First-principles data

crystal  symmetry  case  method  magnetization M [μB per atom]
PtFe15  Pm-3m  +0.5% uniaxial strain along [001]  r2SCAN  2.47
tetragonal Ti2Fe2Rh2SiAl  P-4m2  -  HSE03  0.12